DFT results

Task: estimate the r2SCAN+rVV10//rev-vdW-DF2 result for an adlayer of OH on the Al-terminated (110) facet of ZrAl3 in the D0₂₃ structure (1.47 nm² cell) (remark: not checked against measurements; the surface itself rearranges).
Answer: mean energy of formation per adsorbate from H2O(g) and H2(g) at 10.2 per nm² -1.58 eV, mean energy of formation per adsorbate from H2O(g) and H2(g) at 12.2 per nm² -1.57 eV, mean energy of formation per adsorbate from H2O(g) and H2(g) at 14.3 per nm² -1.57 eV and mean energy of formation per adsorbate from H2O(g) and H2(g) at 16.3 per nm² -1.56 eV

Q: What does DFT-r2SCAN give for an O atom (bonded to 3 In; 3.47 Å from the defect) at interstitial H (charge +1; as a hydroxyl; nearest metals Zn at 2.5 Å, In at 2.6 Å, In at 2.6 Å, In at 3.3 Å and Zn at 3.4 Å) in amorphous In-Ga-Zn oxide (In:Ga:Zn = 4:1:1) (remark: such values missed their lab check; a learned potential made the glass)?
A: The nuclear quadrupole coupling constant C_Q of ¹⁷O is 5.31 MHz and the quadrupole asymmetry parameter η is 0.58.

Q: What does r2SCAN+rVV10 give for a free-standing (001) slab of tetragonal (P42/nmc) Hf0.5Zr0.5O2 with 6 cation layers (indexed on a 3.6 × 3.6 × 5.2 Å cell, Hf and Zr in alternate planes, in-plane lattice relaxed, with areas as cut, bare) (remark: this method missed its lab check; the film left that phase as it relaxed, and what it became depends on the search)?
A: The expansion (+) or contraction (−) of the 1–2 cation layer spacing relative to bulk (numbering starts at the outermost layer, both faces averaged) is -6.2 %, the expansion (+) or contraction (−) of the 2–3 cation layer spacing relative to bulk (numbering starts at the outermost layer, both faces averaged) is 10.2 % and the expansion (+) or contraction (−) of the 3–4 cation layer spacing relative to bulk (numbering starts at the outermost layer, both faces averaged) is -6.8 %.

Q: What does BEEF-vdW on rev-vdW-DF2 geometries give for an ordered monolayer of the sulfonic acid C10H5F17O3S (R-SO3H → RSO3* + ½ H2, R = 1H,1H,2H,2H-perfluorodecyl) on (110) face of bare tantalum (remark: not checked against measurements; a small difference, which magnifies errors)?
A: The reaction energy ΔE_r per molecule inserted into the monolayer (from 2.61 to 3.26 molecules/nm², negative if downhill) is -3.8 eV and the reaction energy ΔE_r per molecule inserted into the monolayer (from 3.26 to 3.72 molecules/nm², negative if downhill) is -2.1 eV.